Zr6ON6 (R3m) by DFT-r2SCAN => weighted surface energy γ̄ (Wulff shape) 0.84 J/m2, Wulff area fraction of the main facet family 58 %, flatness of the crystal's equilibrium form 3.3, elongation of the equilibrium crystal habit 1, sphericity of the equilibrium crystal shape 0.68, E_f of a 5 nm nanoparticle -1.931 eV per atom